When PS5Y5 (C2/m) is calculated with DFT-HSE06, the calculated Eg is 0.0 eV.